We ran r2SCAN+rVV10 on the reaction Sc-O + HF → Sc-F + H-O of one molecule with one Sc-O bond in a-Sc2O3 (at a 2.04 Å Sc–O bond taken as representative, attacked Sc coordinated to 5 O, leaving O to 4 Sc at angles of 88°, 89° and 134° to the bond, FS) (remark: a learned potential made the glass; other bonds change too; the molecule falls apart with no barrier; the attacked bond doesn't fully break) and found that its Sc(attacked)–O(leaving) distance is 2.36 angstrom, its separation between the Sc under attack and the incoming molecule's F is 2.08 angstrom, its distance of the transferred hydrogen atom from the molecule's fluorine atom is 2.92 angstrom and its distance d(O–H) between the leaving and transferred atoms is 0.99 angstrom.